{"formula": "Co4AsSb3", "sg": "Pmm2", "case": "neutral As interstitial, 32-atom cell, from the pure elements", "xc": "r2SCAN", "remark": "doubtful: it includes the strain energy of another functional's geometry", "formation energy [eV]": 3.31}
{"formula": "C1 Nb1 Sn1 V1", "sg": "P-6m2", "case": "neutral Nb vacancy, supercell size: 32 atoms, reference: pure elements", "xc": "PBEsol", "formation energy [eV]": 3.08}
{"formula": "weberite (Na2MgAlF7)", "case": "neutral F vacancy (next to 1 Al and 1 Mg), supercell size: 44 atoms, reference: pure elements", "xc": "HSE06", "formation energy [eV]": 6.89}
{"formula": "Al2 B2 Mn3", "sg": "Cmmm", "case": "neutral Al on the Mn site (6-fold site), supercell size: 35 atoms, reference: pure elements", "xc": "PET-OMat-S (machine-learned potential)", "formation energy [eV]": 2.09}
{"formula": "Ga4 In1 P1 Sb4", "sg": "R3m", "case": "neutral P on the Sb site (site 3 of 4), supercell size: 30 atoms, reference: pure elements", "xc": "HSE06", "remark": "doubtful: it includes the strain energy of another functional's geometry", "formation energy [eV]": -0.17}
{"formula": "Nb2 S8 Ta1 W1", "sg": "R3m", "case": "neutral S vacancy (site 6 of 8), supercell size: 36 atoms, reference: pure elements", "xc": "HSE06+D3(BJ)", "remark": "doubtful: it includes the strain energy of another functional's geometry", "formation energy [eV]": 2.77}
{"formula": "Y8SiSe3S4", "sg": "R-3m", "case": "neutral S vacancy (site 1 of 2), 32-atom cell, from the pure elements", "xc": "PBEsol", "formation energy [eV]": 4.23}
{"formula": "Sb1 Sr4 Te3", "sg": "Pm-3m", "case": "neutral Sr vacancy (next to 6 Te), supercell size: 32 atoms, reference: pure elements", "xc": "PBEsol", "formation energy [eV]": 5.69}
{"formula": "Ag5 Al7", "sg": "Pm", "case": "neutral Al vacancy (site 1 of 5), in the aluminum-rich limit, using a cell of 24 atoms", "xc": "MS-B86bl", "remark": "doubtful: it includes the strain energy of another functional's geometry", "formation energy [eV]": 0.73}
{"formula": "Ba2 Cu1 Ge4 Pt3", "sg": "P-4m2", "case": "neutral Pt on the Ge site (site 2 of 3), supercell size: 30 atoms, reference: pure elements", "xc": "LDA", "remark": "doubtful: it includes the strain energy of another functional's geometry", "formation energy [eV]": 1.10}
{"formula": "Mo3 S4 Se4 W1", "sg": "Pmm2", "case": "neutral Se vacancy (next to 2 Mo and 1 W), supercell size: 24 atoms, reference: pure elements", "xc": "r2SCAN", "remark": "doubtful: it includes the strain energy of another functional's geometry", "formation energy [eV]": 2.96}
{"formula": "La1 Pt4 Si4 Th1", "sg": "C2/m", "case": "neutral Si vacancy (site 2 of 2), supercell size: 30 atoms, reference: pure elements", "xc": "HSE06", "remark": "doubtful: it includes the strain energy of another functional's geometry", "formation energy [eV]": 2.34}
{"formula": "Al11 La1 Rh1", "sg": "P-1", "case": "neutral Al vacancy (next to 9 Al, 2 La and 1 Rh), supercell size: 26 atoms, reference: pure elements", "xc": "vdW-DF-cx", "remark": "doubtful: it includes the strain energy of another functional's geometry", "formation energy [eV]": 0.67}
{"formula": "LaRuIn5", "sg": "P4/mmm", "case": "neutral In vacancy (12-fold site), 28-atom cell, from the pure elements", "xc": "r2SCAN", "formation energy [eV]": 1.72}
{"formula": "Ag2 Cr1 F8 Ga1", "sg": "Cmmm", "case": "neutral Ag vacancy, supercell size: 24 atoms, reference: pure elements", "xc": "vdW-DF-cx", "remark": "doubtful: it includes the strain energy of another functional's geometry", "formation energy [eV]": 0.19}
{"formula": "Cl2 Cu3 H6 Mg1 O6", "sg": "P-3m1", "case": "neutral Li interstitial defect, supercell size: 36 atoms, reference: pure elements", "xc": "r2SCAN", "formation energy [eV]": -1.49}
{"formula": "F6 Ge1 Hg1", "sg": "R-3", "case": "neutral Li interstitial defect, supercell size: 32 atoms, reference: pure elements", "xc": "PBEsol", "formation energy [eV]": -2.98}
{"formula": "Au1 Ca4 Ga3", "sg": "Pmm2", "case": "neutral Au on the Ga site (site 2 of 3), supercell size: 32 atoms, reference: pure elements", "xc": "r2SCAN+rVV10+SOC", "remark": "doubtful: it includes the strain energy of another functional's geometry", "formation energy [eV]": -0.35}
{"formula": "Co1 Hf1 Ir1 Sc1", "sg": "F-43m", "case": "neutral He interstitial defect, supercell size: 32 atoms, reference: pure elements", "xc": "MACE-MPA-0 (machine-learned potential)", "formation energy [eV]": 0.59}
{"formula": "ordered Sn0.125Ge0.875", "sg": "Pm", "case": "neutral Sn vacancy (site 1 of 2), in the germanium-rich limit, using a cell of 32 atoms", "xc": "PET-MAD-S 1.6 (machine-learned potential)", "formation energy [eV]": 2.70}
{"formula": "ordered Sc0.875Ga0.125N", "sg": "C2/m", "case": "neutral H interstitial defect, supercell size: 32 atoms, reference: pure elements", "xc": "optB88-vdW", "remark": "doubtful: it includes the strain energy of another functional's geometry", "formation energy [eV]": 0.92}
{"formula": "In7 P6 Sb1", "sg": "R3m", "case": "neutral P vacancy (site 2 of 6), supercell size: 42 atoms, reference: pure elements", "xc": "r2SCAN", "formation energy [eV]": 2.98}
{"formula": "Ni2Si3", "sg": "P63/mmc", "case": "neutral Ni vacancy, 40-atom cell, Si-rich", "xc": "BLYP", "remark": "doubtful: it includes the strain energy of another functional's geometry", "formation energy [eV]": 1.07}
{"formula": "Al4 In2 N3 P3", "sg": "P3m1", "case": "neutral N vacancy (site 2 of 3), supercell size: 48 atoms, reference: pure elements", "xc": "r2SCAN+D3(BJ)-ATM", "formation energy [eV]": 2.67}
{"formula": "At1 La1 O1", "case": "neutral At vacancy in a sheet, supercell size: 24 atoms, reference: pure elements", "xc": "optPBE-vdW", "remark": "doubtful: it includes the strain energy of another functional's geometry", "formation energy [eV]": 3.27}
{"formula": "Ga6P2As3Sb", "sg": "Pmm2", "case": "neutral As vacancy (site 2 of 2), 24-atom cell, from the pure elements", "xc": "HSE06", "remark": "doubtful: it includes the strain energy of another functional's geometry", "formation energy [eV]": 3.37}
{"formula": "ordered WS0.25Te1.75", "sg": "Pm", "case": "neutral W vacancy (site 3 of 4), supercell size: 24 atoms, reference: pure elements", "xc": "r2SCAN+rVV10", "formation energy [eV]": 2.75}
{"formula": "ZrRuSi", "sg": "Cc", "case": "neutral Ru-on-Si antisite (next to 6 Ru and 3 Zr), 36-atom cell, from the pure elements", "xc": "PBEsol", "formation energy [eV]": 2.34}
{"formula": "zircon-type scandium arsenate", "sg": "I41/amd", "case": "neutral H interstitial defect, supercell size: 36 atoms, reference: pure elements", "xc": "PBEsol", "formation energy [eV]": 0.99}
{"formula": "Ca4PdAu2Ag", "sg": "R-3m", "case": "neutral Pd vacancy, 32-atom cell, from the pure elements", "xc": "PET-MAD-S 1.6 (machine-learned potential)", "formation energy [eV]": 1.33}
{"formula": "Zn6SSe2Te3", "sg": "Pm", "case": "neutral Zn vacancy (site 3 of 6), 24-atom cell, from the pure elements", "xc": "LDA", "remark": "doubtful: it includes the strain energy of another functional's geometry", "formation energy [eV]": 2.41}
{"formula": "MoAl12", "sg": "Im-3", "case": "neutral Al interstitial, 52-atom cell, Mo-rich", "xc": "PET-OMat-S (machine-learned potential)", "formation energy [eV]": 2.04}